Calculated properties

Al₂Mo [Pmmn, No. 59] was studied in HISS, where its calculated band gap equals 0.00 eV. Experimentally, Al2Mo (phase not stated) has a band gap of 0 eV (metallic, no gap). Within SCAN0, SnSi₅ [I4̄m2, No. 119] (at 3 GPa) is found to have a calculated band gap of 1.68 eV. InAl2GaAs2Sb2 [Pm] (-0.75% biaxial strain in the (010) plane) was studied in GW (G0W0 from r²SCAN), where its calculated band gap equals 0.90 eV. Within HSE06, Mg2GeO4 [I-42d] is found to have a calculated band gap of 5.16 eV. As measured, Mg2GeO4 (spinel, Fd-3m) has an optical gap of 5.1 eV (film, spectroscopic ellipsometry). ZnMoTi₂ [Fm3̄m, No. 225] was studied in HSE06, where its calculated band gap equals 0.00 eV. NbSnK₂O₆ [Fm3̄m, No. 225] was studied in LDA, where its calculated band gap equals 0.00 eV. Ga₂Cu₃Y [Cmmm, No. 65] (lattice fixed to that of YCu₃Al₂) was studied in LDA, where its calculated band gap equals 0.00 eV. Within HSE06, CaAg2SnSe4 [I-4] is found to have a calculated band gap of 1.59 eV. Within HSE06, Al₃AgY₃Ge₂ [P6̄2m, No. 189] is found to have a calculated band gap of 0.00 eV. MoWNbSi₆ [Fmm2, No. 42] was studied in HSE06, where its calculated band gap equals 0.00 eV. Ge₅Si₃ [Cm, No. 8] was studied in optB88-vdW, where its calculated band gap equals 0.53 eV. Within HSE06, CuAu₄ [I4/mmm, No. 139] is found to have a calculated band gap of 0.00 eV. CdBeGeS₃O [P1, No. 1] was studied in HSE06, where its calculated band gap equals 2.97 eV. SiGe₉ [I4̄m2, No. 119] (under uniaxial strain of -0.8% in the [110] direction) was studied in r²SCAN0, where its calculated band gap equals 1.68 eV. GaMo [Cmcm, No. 63] was studied in r²SCAN+rVV10, where its calculated band gap equals 0.00 eV. Within HSE06, rhombohedral BaTiO3 [R3m] (-2.4% uniaxial strain along [1-100]) is found to have a calculated band gap of 3.67 eV. When BaTiO3 (P4mm) is measured, the band gap is 3.3 eV (n-type). Within HISS, HfAu2 [P6/mmm] (on the lattice of HfCu2) is found to have a calculated band gap of 0.00 eV. Within ωB97X, Ca₂RbCl₅ [Immm, No. 71] (at 3 GPa) is found to have a calculated band gap of 11.40 eV. CuNiSr₂P₂ [P6̄m2, No. 187] was studied in HISS, where its calculated band gap equals 0.00 eV. Within TASK, tungsten dinitride [P6̄m2, No. 187] (biaxial ε∥ = -2.4%, (101̄0) plane) is found to have a calculated band gap of 1.29 eV. Ti₂PbBaO₆ [Pmm2, No. 25] was studied in PBEsol, where its calculated band gap equals 2.02 eV. Within PBEsol, AgHg2InSe4 [I-42m] (-3% biaxial strain in the (001) plane, other dimensions held) is found to have a calculated band gap of 0.00 eV. Within HSE06, Fe₃Ta₂Sc [P4/mmm, No. 123] is found to have a calculated band gap of 0.00 eV. Within AM05, Au₂RhSc [P4/mmm, No. 123] (under uniaxial strain of -3% in the [110] direction) is found to have a calculated band gap of 0.00 eV. Within r²SCAN0, cubic barium difluoride is found to have a calculated band gap of 9.90 eV. Experimentally, it has a band gap of 11.0 eV (cubic fluorite). Within HSE06, Sc₂AgLiSe₃Te [P1, No. 1] is found to have a calculated band gap of 2.48 eV. Within PBEsol, V₂HfN [P4/nmm, No. 129] (lattice fixed to that of TiV₂N) is found to have a calculated band gap of 0.00 eV. Within r²SCAN, AgScSrTe₃ [Cmcm, No. 63] is found to have a calculated band gap of 0.72 eV. Within HSE06, Ba₂H₃Br [P3̄m1, No. 164] ([112̄0], [11̄00] shear strain component = +4.5%) is found to have a calculated band gap of 3.09 eV. PbZnSnTe3 [Imm2] (on the lattice of PbCdSnTe3) was studied in HSEsol, where its calculated band gap equals 0.00 eV. K4CdP2 [R-3m] was studied in M06-2X, where its calculated band gap equals 2.87 eV. TaCdN₂ [P4/mmm, No. 123] was studied in HSE06, where its calculated band gap equals 0.00 eV.